{"compound": "W2BeB", "space_group": "Amm2, orthorhombic", "method": "r2SCAN", "E_ads(H2O) − E_ads(NH3) (r2SCAN) [eV]": 0.421}
{"compound": "ScMgIr2", "space_group": "P4/mmm, tetragonal", "method": "r2SCAN", "remark": "+0.13 eV and +0.55 eV on other faces", "E_ads(H2O) − E_ads(NH3) (r2SCAN) [eV]": 0.096}